First-principles data

La3Pd4Al7 (C2/m) by r2SCAN+rVV10 → net moment 0.0 μB/atom